First-principles data

LDA run on tetragonal hafnium silicon telluride (HfSiTe) (No. 129) finished: near-Fermi-level density of states (DOS, window half-width ≈ 0.4 eV) = 0.234 states/eV per atom
PBEsol run on orthorhombic ordered Hf0.25Ti0.75O2 (No. 65), neutral vacant Ti site (site 1 of 2), 24-atom simulation cell finished: mean radial displacement of the defect's first coordination shell (positive outward) = 0.186 angstrom, max. displacement of host atoms = 0.309 angstrom
PBE run on tetragonal C3TaZr2 (No. 139) (remark: doubtful: it includes the strain energy of another functional's geometry) finished: formation energy from the elements = -0.86 eV atom⁻¹
PW91 run on tetragonal AgCuMn2Sb2 (No. 115), Te substitutional on Sb, 1/8 substitution finished: near-Fermi-level density of states (DOS, window half-width ≈ 0.4 eV) = 0.509 states/eV per atom, spin polarization near the Fermi level = -1.81 %, total magnetization of the cell = 0.661 μ_B, maximum local spin moment = 3.932 μ_B
LDA run on trigonal copper indium selenide (CuInSe2) (No. 156), (0001) biaxial strain ε∥ = +1%, ordered-cell indexing finished: calculated occupied-unoccupied gap = 0.000 eV
PBEsol run on wurtzite aluminium nitride (No. 186), (10-10) surface plane, 10.8 Å thick finished: surface energy = 2.33 J m-2
LDA run on rhombohedral ordered Mg0.8Zn0.2O (No. 166), H substitutional on O (site 3 of 3), 1/20 substitution (remark: doubtful: it includes the strain energy of another functional's geometry) finished: substitutional energy = 6.53 eV
LDA run on GeSi5N8 (I-4), neutral N vacancy (next to 1 Ge and 2 Si), 28-atom cell finished: total magnetization of the cell = 1 μ_B, maximum local spin moment = 0.384 μ_B
SevenNet-0 (machine-learned potential) run on monoclinic GeNi4Pt2Si5 (No. 6) finished: formation energy from the elements = -0.46 eV atom⁻¹
LDA run on rhombohedral AlCoO3 (No. 148), (10-11) surface plane, 7.9 Å thick finished: ionisation energy = 5.96 eV
PBEsol run on wurtzite aluminium arsenide, (10-10) surface plane, 6.9 Å thick finished: E_vac − E_CBM = 3.91 eV [lab value: AlAs (F-43m): electron affinity = 3.5 eV (approximate value)]
revPBE run on beta-niobium subnitride, (10-10) surface plane, 18.2 Å thick finished: near-Fermi-level density of states (DOS, window half-width ≈ 0.2 eV) = 0.567 states/eV per atom
r2SCAN run on tetragonal BaFe2S4 (No. 87), (100) surface plane, 10.9 Å thick (remark: doubtful) finished: near-Fermi-level density of states (DOS, window half-width ≈ 0.2 eV) = 0.874 states/eV per atom
PBE run on hexagonal ordered Mg0.75Cd0.25 (No. 194), (0001) surface plane, 7.7 Å thick finished: mean NN distance = 3.137 angstrom, slab thickness between the outermost nuclei = 5.328 angstrom, shortest interatomic contact = 3.128 angstrom
optB88-vdW run on orthorhombic Mo2Si6Ti (No. 21), neutral vacant Mo site, 36-atom simulation cell finished: near-Fermi-level density of states (DOS, window half-width ≈ 0.4 eV) = 0.369 states/eV per atom
LDA run on HfTiO4 (P-421m), (100) surface, 4.7 Å film finished: mean NN distance = 1.838 angstrom, slab thickness between the outermost nuclei = 4.170 angstrom, shortest interatomic contact = 1.799 angstrom